First-principles data

According to HSE06 on r²SCAN geometries, an O atom (bonded to 1 In and 2 Ga at 1.85 to 2.29 Å) in amorphous In-Ga-O with In:Ga = 1:1 (melt-quench model no. 5, without defects) (remark: such values missed their lab check; a learned potential made the glass) has a ¹⁷O quadrupole coupling constant (C_Q) of 5.78 MHz.

At the r2SCAN level, an O atom (bonded to 2 Ga and 2 Zn; to 2 Ga and 1 Zn without the defect; 3.11 Å from the defect) at interstitial H (charge +1; as a hydroxyl; nearest metals Zn at 2.5 Å, Zn at 2.5 Å, Ga at 2.7 Å, Zn at 2.9 Å and Zn at 3.3 Å) in amorphous Ga-Zn-O with Ga:Zn = 1:5 (remark: such values missed their lab check; a learned potential made the glass) shows a ¹⁷O quadrupole coupling constant (C_Q) of -3.64 MHz and a quadrupolar asymmetry parameter η_Q of 0.79.

At the HSE06 on r²SCAN geometries level, an O atom (of a hydroxyl; neighbours Ga at 1.92 Å (which has 5 O), Ga at 1.94 Å (4 O); H at 0.988 Å; 0.99 Å from the defect) at an O vacancy holding two H (charge +2; as one H on metal and a hydroxyl; the missing O was bonded to 3 Ga; nearest metals Ga at 1.9 Å, Ga at 2.0 Å, Ga at 2.1 Å, Zn at 3.0 Å and Ga at 3.1 Å) in amorphous Ga-Zn-O with Ga:Zn = 5:1 (remark: such values missed their lab check; a learned potential made the glass) shows a ¹⁷O quadrupole coupling constant (C_Q) of 7.12 MHz and a quadrupolar asymmetry parameter η_Q of 0.48.

At the r2SCAN level, an O atom (bonded to 2 In and 1 Zn; to 3 In and 1 Zn without the defect; 3.06 Å from the defect) at interstitial H (charge -1; as a hydroxyl; nearest metals In at 2.5 Å, In at 2.6 Å, In at 2.6 Å, Ga at 2.7 Å and Zn at 3.0 Å) in amorphous In-Ga-Zn oxide (In:Ga:Zn = 5:1:3) (remark: such values missed their lab check; a learned potential made the glass; it may ionize in a larger cell; metals trap two of the electrons, and in HSE06 such forms are almost never as stable as charge +1; the sign means little, as η is near 1) shows a ¹⁷O quadrupole coupling constant (C_Q) of 2.47 MHz and a quadrupolar asymmetry parameter η_Q of 0.97.

At the HSE06 on r²SCAN geometries level, an O atom (bonded to 3 In and 1 Zn; 3.26 Å from the defect) at interstitial H (charge +1; as a hydroxyl; nearest metals Zn at 2.2 Å, In at 2.6 Å, In at 2.7 Å, In at 2.7 Å and In at 2.9 Å) in amorphous In-Zn oxide (In:Zn = 1:1) (remark: such values missed their lab check; a learned potential made the glass) shows a ¹⁷O quadrupole coupling constant (C_Q) of -2.15 MHz.

At the HSE06 on r²SCAN geometries level, an O atom (bonded to 2 Ga and 1 Zn; 2.53 Å from the defect) at an O vacancy (charge 0; the missing O was bonded to 1 Ga and 3 Zn; nearest metals Zn at 1.5 Å, Zn at 1.6 Å, Zn at 1.9 Å, Ga at 1.9 Å and Zn at 3.7 Å) in amorphous Ga-Zn-O with Ga:Zn = 1:1 (remark: such values missed their lab check; a learned potential made the glass) shows a ¹⁷O quadrupole coupling constant (C_Q) of -5.27 MHz.

According to r2SCAN, an O atom (bonded to 2 In and 1 Zn at 1.98 to 2.12 Å) in amorphous In-Zn-O with In:Zn = 2:1 (melt-quench model no. 8, without defects) (remark: such values missed their lab check; a learned potential made the glass) has a ¹⁷O quadrupole coupling constant (C_Q) of 4.46 MHz and a quadrupolar asymmetry parameter η_Q of 0.35.

At the HSE06 on r²SCAN geometries level, an O atom (bonded to 3 In at 2.07 to 2.12 Å) in amorphous In-Zn-O with In:Zn = 5:1 (melt-quench model no. 4, without defects) (remark: such values missed their lab check; a learned potential made the glass) shows a ¹⁷O quadrupole coupling constant (C_Q) of 6.16 MHz.

According to HSE06 on r²SCAN geometries, an O atom (neighbours Ga at 1.83 Å (which has 4 O), Zn at 1.88 Å (4 O), In at 2.26 Å (5 O); 3.76 Å from the defect) at an O vacancy holding two H (charge 0; as two H on metals; the missing O was bonded to 1 In and 3 Zn; nearest metals Zn at 1.8 Å, In at 1.9 Å, Zn at 2.0 Å, Zn at 3.2 Å and Zn at 3.2 Å) in a-InGaZnO₄ (low density, 4.75 g/cc) (remark: such values missed their lab check; a learned potential made the glass; includes a lasting rearrangement of the glass) has a ¹⁷O quadrupole coupling constant (C_Q) of 4.77 MHz and a quadrupolar asymmetry parameter η_Q of 0.48.

At the HSE06 on r²SCAN geometries level, an O atom (of a hydroxyl; neighbours Ga at 1.85 Å (which has 5 O), Zn at 1.94 Å (4 O); H at 0.989 Å; 0.99 Å from the defect) at an O vacancy holding two H (charge +2; as one H on metal and a hydroxyl; the missing O was bonded to 3 Ga and 1 Zn; nearest metals Ga at 1.8 Å, Ga at 2.0 Å, Ga at 2.4 Å, Zn at 2.7 Å and Ga at 3.5 Å) in amorphous In-Ga-Zn oxide (In:Ga:Zn = 1:4:1) (remark: such values missed their lab check; a learned potential made the glass; the sign means little, as η is near 1) shows a ¹⁷O quadrupole coupling constant (C_Q) of 6.08 MHz and a quadrupolar asymmetry parameter η_Q of 0.91.

At the HSE06 on r²SCAN geometries level, an O atom (bonded to 3 In and 1 Zn; 3.04 Å from the defect) at an O vacancy holding two H (charge 0; as two H on metals; the missing O was bonded to 3 In and 1 Ga; nearest metals Ga at 1.8 Å, In at 2.3 Å, In at 2.4 Å, In at 2.5 Å and In at 3.6 Å) in In-Ga-Zn oxide (amorphous, 10:1:1 metal atomic ratio) (remark: such values missed their lab check; a learned potential made the glass; includes a lasting rearrangement of the glass) shows a ¹⁷O quadrupole coupling constant (C_Q) of 3.44 MHz.

At the LAK on r²SCAN geometries level, an O atom (bonded to 3 In and 1 Ga; 3.33 Å from the defect) at interstitial H (charge +1; as a hydroxyl; nearest metals Ga at 2.5 Å, In at 2.7 Å, In at 2.8 Å, Ga at 3.1 Å and In at 3.1 Å) in amorphous In-Ga-O with In:Ga = 2:1 (remark: such values missed their lab check; a learned potential made the glass; includes a lasting rearrangement of the glass) shows a ¹⁷O quadrupole coupling constant (C_Q) of 2.38 MHz.

According to LAK on r²SCAN geometries, an O atom (bonded to 1 In and 2 Ga; 3.82 Å from the defect) at interstitial H (charge -1; as a hydroxyl; nearest metals Ga at 2.5 Å, In at 2.7 Å, Ga at 2.8 Å, Ga at 3.0 Å and In at 3.1 Å) in amorphous In-Ga-O with In:Ga = 1:2 (remark: such values missed their lab check; a learned potential made the glass; metals trap two of the electrons, and in HSE06 such forms are almost never as stable as charge +1) has a ¹⁷O quadrupole coupling constant (C_Q) of 4.94 MHz.

At the LAK on r²SCAN geometries level, an O atom (bonded to 3 Ga; 3.72 Å from the defect) at interstitial H (charge -1; as a hydroxyl; nearest metals Ga at 2.5 Å, Zn at 2.5 Å, Ga at 2.5 Å, Ga at 2.7 Å and Ga at 2.8 Å) in amorphous Ga-Zn-O with Ga:Zn = 2:1 (remark: such values missed their lab check; a learned potential made the glass; metals trap two of the electrons) shows a ¹⁷O quadrupole coupling constant (C_Q) of 5.73 MHz.

According to r2SCAN, an O atom (bonded to 2 In and 2 Ga; 3.58 Å from the defect) at an O vacancy (charge +2; the missing O was bonded to 2 In and 2 Ga; nearest metals Ga at 2.1 Å, In at 2.3 Å, Ga at 2.4 Å, In at 2.7 Å and Ga at 3.3 Å) in In-Ga-Zn oxide (amorphous, 2:3:1 metal atomic ratio) (remark: such values missed their lab check; a learned potential made the glass) has a ¹⁷O quadrupole coupling constant (C_Q) of 1.87 MHz and a quadrupolar asymmetry parameter η_Q of 0.55.

According to r2SCAN, an O atom (bonded to 1 In, 1 Ga and 2 Zn; 2.41 Å from the defect) at an O vacancy holding one H (charge -1; as H on metal; the missing O was bonded to 2 In, 1 Ga and 1 Zn; nearest metals In at 1.8 Å, In at 2.2 Å, Ga at 2.4 Å, Zn at 2.8 Å and Zn at 3.4 Å) in In-Ga-Zn oxide (amorphous, 2:1:3 metal atomic ratio) (remark: such values missed their lab check; a learned potential made the glass; it may ionize in a larger cell; metals trap two of the electrons, and in HSE06 such forms are almost never as stable as charge +1; includes a lasting rearrangement of the glass) has a ¹⁷O quadrupole coupling constant (C_Q) of -1.79 MHz and a quadrupolar asymmetry parameter η_Q of 0.42.